{"formula": "Pb3Cd2Se5", "sg": "R-3m", "case": "+1% uniaxial strain along [11-20]", "xc": "SevenNet-0 (machine-learned potential)", "strain energy [meV atom⁻¹]": 0.336, "axial stress under uniaxial loading (tensile positive) [GPa]": 0.395}
{"formula": "orthorhombic dichromium boride", "case": "uniaxially strained by +4.5% along [100]", "xc": "PET-MAD-S 1.6 (machine-learned potential)", "strain energy [meV atom⁻¹]": 23.11, "axial stress under uniaxial loading (tensile positive) [GPa]": 17.35}
{"formula": "wurtzite indium nitride", "case": "sheared by +1.5% between the [11-20] and [1-100] axes", "xc": "GFN1-xTB (tight binding)", "strain energy [meV atom⁻¹]": 0.376, "σ_shear [GPa]": 0.460}
{"formula": "iron digermanide (FeGe2)", "sg": "I4/mcm", "case": "sheared by +4.5% between the [110] and [001] axes", "xc": "DFT-r2SCAN", "remark": "doubtful", "strain energy [meV atom⁻¹]": 4.714, "σ_shear [GPa]": 2.277}
{"formula": "W13Ta3", "sg": "Amm2", "case": "ε = +2% along [010], all other strain components zero", "xc": "EAM (force field)", "strain energy [meV atom⁻¹]": 9.198, "axial stress under uniaxial loading (tensile positive) [GPa]": 8.947}
{"formula": "β-tridymite silica", "case": "sheared by +1.5% between the [11-20] and [0001] axes", "xc": "BKS (force field)", "strain energy [meV atom⁻¹]": 0.558, "σ_shear [GPa]": 0.704}
{"formula": "AuCeGe", "sg": "P6_3mc", "case": "(11-20) in-plane biaxial strain of -0.8%", "xc": "PET-OMat-S (machine-learned potential)", "strain energy [meV atom⁻¹]": 1.191, "⟨σ_∥⟩ (tension positive) [GPa]": -1.062}
{"formula": "Mg5SrP4", "sg": "P-3m1", "case": "sheared by +0.75% between the [11-20] and [0001] axes", "xc": "DFT-r2SCAN", "strain energy [meV atom⁻¹]": 0.141, "σ_shear [GPa]": 0.282}